Calculated properties

orthorhombic B2 Co1 Fe1 in Pmn2_1 by DFT-PBE → energy of formation -0.36 eV/atom